A Zn atom (bonded to 4 O at 1.93 to 2.04 Å) in non-crystalline InGaZnO4 formed by cooling at 270 kelvin per picosecond (sample 5, generated by quenching, no defect introduced) was studied in LAK on r²SCAN geometries (remark: such values missed their lab check; a learned potential made the glass), where its QCC C_Q for Zn-67 equals 16.3 MHz.